First-principles data

compound, symmetry, case, functional, remark, result
Al₂In₅Sb₇, Imm2, "As substitutional on Sb (site 3 of 4), sublattice concentration 1/14", GGA-PBEsol, -, substitutional energy -0.21 eV
In₅Y₄Se₃, C2/m, -, SevenNet-l3i5 (machine-learned potential), -, Debye temperature Θ_D from the average sound velocity 182.6 K
SnZrS₄, C2/m, "neutral O interstitial defect, supercell size: 36 atoms", r2SCAN+D3(BJ)-ATM, -, calculated maximum gap around the Fermi energy 1.382 eV; calculated energy gap between occupied and unoccupied states 1.382 eV
RuIr2Co, P4/mmm, "(110) surface, 3.8 Å film", HSE06 hybrid DFT, "doubtful: the cells may be in different spin or electronic states, so their differences needn't come from the stated change", magnetic moment per atom 1.12 μ_B/atom
Cr₂TiTe₅S, Cm, -, rVV10, -, formation energy -0.41 eV per atom
chalcopyrite BeSiAs₂, I4̄2d, -, HSE06 hybrid DFT, -, C44 78.16 GPa; Poisson's ratio (Hill) 0.198; polycrystalline P-wave velocity 6.444 km s⁻¹; polycrystalline shear wave velocity 3.957 km s⁻¹; Debye temperature Θ_D from the average sound velocity 488.5 K
Zn₂Sn₃MgO₆, Cm, "neutral missing Zn atom (site 2 of 2), pure-element reservoirs, 24-atom supercell", HSE06+D3(BJ), doubtful: it includes the strain energy of another functional's geometry, ΔE_f 5.16 eV
Ti2W2CrMoCo10, Imm2, -, GGA-PBEsol, -, formation energy -0.11 eV per atom
Mo₃Nb, P4/mmm, "Ti substitutional on Nb, sublattice concentration 1/8", HSE06 hybrid DFT, -, substitutional energy -0.02 eV
Ta5Ti6NbAl12, I4/mmm, -, r2SCAN meta-GGA, -, volume 16.3 Å3/atom
silver orthotellurate (Ag₆TeO₆), R3̄, "(112̄0) facet, film thickness 5.1 Å", HSE06 hybrid DFT, -, EA 4.46 eV
GaAg₆Au₅, -, "thin film exposing the (001) face, ~12 Å slab cut parallel to the {110} planes of the tetragonal parent structure", BEEF-vdW, doubtful, mean density of states in a window of roughly ±0.2 eV centred on E_F 0.320 states/eV per atom
NiCaRb₂F₆, Fm3̄m, "Ga substitutional on Ni, sublattice concentration 1/4", r2SCAN+rVV10, -, total spin moment m_s of the cell 5 Bohr magnetons; largest on-site spin moment 1.515 Bohr magnetons
Sn₄SeSTe₂, Pm, -, optB88-vdW, -, formation energy -0.43 eV per atom
Sc2ZrO, P63/mmc, -, GGA-PBEsol, without LO-TO splitting, highest optical phonon frequency at Γ 400 cm^-1
ZnNi₈Si₂ (001), Immm, film thickness 10.6 Å, HSE06 hybrid DFT, -, vacuum work function 4.90 eV